Calculated properties

## AlMn (space group P4/mmm), -1.5% uniaxial strain along [001]
r²SCAN results
average DOS within approximately ±0.2 eV of the Fermi level: 0.517 states/eV per atom
⟨vF⟩: 5.073 10⁵ m/s
spin polarization near the Fermi level: -46.86 %
maximum local spin moment: 2.770 μB
E_strained − E_unstrained: 0.364 meV atom⁻¹
uniaxial stress (tension positive): -1.220 GPa
observed: unstrained AlMn (τ, P4/mmm): ordered moment = 1.94 μB (for Mn)

## R-Nb2O5 (space group C2/m), +2.4% uniaxial strain along [001], other dimensions held
PET-OMat-S+D3(BJ) (machine-learned potential) results
E_strained − E_unstrained: 4.863 meV atom⁻¹
uniaxial stress (tension positive): 4.101 GPa

## LaSb (space group P4/mmm), on the lattice of PuSb
GGA-PBEsol results
average nearest-neighbor distance ⟨dNN⟩: 3.217 Å
average La-site bond length (12 nearest neighbors): 3.295 Å

## Al9Cr2 (space group P2_1/c)
r²SCAN results
cell volume per atom: 15.2 Å³/atom

## ScYSe (space group P4/nmm), -1.6% biaxial strain in the (001) plane
r²SCAN results
(001) out-of-plane strain: 0.928 %

## Rb2Na3Br5 (space group C2/m)
WC results
remark: doubtful: it includes the strain energy of another functional's geometry
ΔHf: -1.87 eV/atom

## Mn2SiGe (space group P2_1)
r²SCAN results
remark: doubtful
cell volume per atom: 12.6 Å³/atom

## Mn2B (space group I4/mcm)
LAK results
average DOS within approximately ±0.2 eV of the Fermi level: 0.764 states/eV per atom

## GaAg2Ca3 (space group P4/mmm)
HSE results
remark: doubtful
elastic stiffness constant C11: 53.36 GPa
elastic stiffness constant C12: 23.37 GPa
elastic stiffness constant C33: 52.14 GPa

## Hf3Zr3PtNi (space group R3)
r²SCAN results
ΔHf: -0.30 eV/atom

## OsCaF6 (space group R-3m)
GGA-PBEsol results
spin polarization near the Fermi level: -100 %
maximum local spin moment: 1.136 μB

## SnInAu (space group C2/m)
HISS+SOC results
average DOS within approximately ±0.2 eV of the Fermi level: 0.400 states/eV per atom

## Nb2CrZrC4 (space group C2/m)
MACE-MPA-0 (machine-learned potential) results
remark: without LO-TO splitting
highest optical phonon frequency at Γ: 669 cm⁻¹

## GaCd2NaO4 (space group I-42m)
GGA-PBEsol results
elastic stiffness constant C13: 82.69 GPa
elastic stiffness constant C33: 75.44 GPa
elastic stiffness constant C44: 42.71 GPa
Hill-averaged Poisson ratio: 0.382
longitudinal wave speed cL in a polycrystal: 4.501 km s⁻¹
transverse elastic wave velocity in the polycrystal: 1.965 km s⁻¹

## Ta4Os2NiPdSn4 (space group I-4)
MACE-MPA-0 (machine-learned potential) results
elastic stiffness constant C44: 44.80 GPa
Hill-averaged Poisson ratio: 0.376
longitudinal wave speed cL in a polycrystal: 4.399 km s⁻¹
transverse elastic wave velocity in the polycrystal: 1.960 km s⁻¹
elastic Debye temperature θD: 245.2 K

## As2SSe2 (space group C2/m), at 0.5 GPa
MN12-SX results
589 nm reflectivity: 44.28 %
589 nm refractive index: 4.737
Im(ñ) at 589 nm: 1.043
193 nm refractive index: 1.254
Im(ñ) at 193 nm: 2.224
observed: As2SSe2 (amorphous) at ambient pressure: refractive index = 2.7 (at 1550 nm)

## Nb2NaKO6 (space group Cm)
r²SCAN results
conduction-band effective mass: 0.57 m_e

## HfRb4Se4 (space group I-42m), +0.75% biaxial strain in the (001) plane
MACE-MPA-0 (machine-learned potential) results
E_strained − E_unstrained: 0.479 meV atom⁻¹
average in-plane normal stress (+ tensile, − compressive): 0.199 GPa

## ullmannite-type BiIrSe, -1.6% uniaxial strain along [111]
GGA-PBEsol results
calculated lowest direct band-gap energy E_dir: 0.962 eV

## wurtzite-stannite Cu2ZnGeS4 (space group Pmn21), -1.6% uniaxial strain along [010]
GGA-PBEsol results
conduction-band effective mass: 0.13 m_e

## GaLuO3 (space group Pm-3m)
HSE results
ΔHf: -2.48 eV/atom

## Mn5Ir4 (space group I4/mmm), at 3 GPa
HSE12s results
remark: not the ground state; doubtful
cell volume per atom: 15.1 Å³/atom

## In4AsSb3 (space group R3m), on the lattice of In4PSb3
HSE results
average DOS within approximately ±0.2 eV of the Fermi level: 0.021 states/eV per atom

## Sc2Cu6Ge (space group C2/m), +3% uniaxial strain along [100]
GGA-PBEsol results
remark: doubtful
E_strained − E_unstrained: 4.212 meV atom⁻¹